DFT results

When CaNiO (space group P42/mmc) (on the lattice of CaNiN) is calculated with r²SCAN, the highest spin moment of any atom is 0.000 Bohr magnetons, the Poisson's ratio from the Hill-averaged bulk and shear moduli is 0.291, the longitudinal acoustic velocity (polycrystalline average) is 6.349 km/s, the vt (polycrystal) is 3.444 km/s and the elastic Debye temperature θD is 468.2 K.

When Fe2PbCl6 (space group No. 162) is calculated with GGA-PBEsol, the DOS within ~0.2 eV of EF is 1.047 states/eV per atom, the spin polarization near the Fermi level is -100 % and the highest spin moment of any atom is 3.469 Bohr magnetons.

We ran GW (G₀W₀@PBEsol) on antifluorite dimagnesium silicide and found that its computed bandgap energy is 0.55 eV. Experimentally, it has a band gap of 0.77 eV (antifluorite, 0 K, indirect).

We ran GGA-PBEsol on Ga2ZnCuY4 (space group No. 166) (with the lattice vectors of Sc4CuZnGa2) and found that its DOS within ~0.2 eV of EF is 0.888 states/eV per atom.

We ran GGA-PBEsol on NbInP2O8 (space group No. 12) (P = 3 GPa) and found that its median optical excitation energy is 5.649 eV.

When C8H18N2O4 (space group No. 12) (P = 2 GPa) is calculated with optB86b-vdW (remark: doubtful), the orientationally averaged effective hole mass (harmonic average) is 3.878 m_0.

We ran PET-OMat-S (machine-learned potential) on Ta4CrMn3 (space group P4/mmm) and found that its formation enthalpy is -0.23 eV per atom.

When MgZn6S7 (space group R3m) is calculated with r²SCAN, the computed bandgap energy is 2.80 eV.

We ran GGA-PBEsol on NaKRbP (space group No. 186) and found that its vt (polycrystal) is 2.070 km/s and its elastic Debye temperature θD is 216.9 K.

When Ni2LuGe2 (space group No. 139) is calculated with HSE06, the DOS within ~0.4 eV of EF is 0.438 states/eV per atom.

When Cu2AgSc2 (space group No. 139) is calculated with r²SCAN, the elastic constant C33 is 125.8 GPa, the elastic constant C44 is 47.66 GPa, the Poisson's ratio from the Hill-averaged bulk and shear moduli is 0.329, the longitudinal acoustic velocity (polycrystalline average) is 4.864 km/s, the vt (polycrystal) is 2.453 km/s and the elastic Debye temperature θD is 319.1 K.

We ran PET-OMat-S (machine-learned potential) on NiBa2P2 (space group No. 139) (P = 3 GPa) and found that its cell volume per atom is 29.1 Å³/atom.

When NiTa3W2 (space group No. 123) is calculated with LDA, the computed bandgap energy is 0.00 eV.

When C4H10Se (space group No. 4) (P = 1 GPa) is calculated with HSE06+D3(BJ), the cell volume per atom is 8.5 Å³/atom.

When CoPt4CrP (space group No. 123) is calculated with PBEsol+DMFT, the largest long-lived d-shell local moment in the paramagnetic state is 3.240 Bohr magnetons and the largest instantaneous d-shell magnetic moment is 3.549 Bohr magnetons.

When C7H9NO2Se (space group No. 1) (with the lattice vectors of C7H9NO2S) is calculated with HISS, the computed bandgap energy is 5.48 eV.